| Compound | Space group | System | Functional | Result |
|---|---|---|---|---|
| LaRu<sub>2</sub>BiO<sub>6</sub> | R32, rhombohedral | - | DFT (r2SCAN) | electronic density of states near the Fermi level (within about 0.2 eV) 0.444 states/eV per atom; spin polarisation of the electronic states near the Fermi level -99.52 %; maximum local spin moment 0.772 Bohr magnetons |
| IrCuAl<sub>6</sub> | P-6m2, hexagonal | at 5 GPa | DFT (PBEsol) | electronic density of states near the Fermi level (within about 0.2 eV) 0.321 states/eV per atom |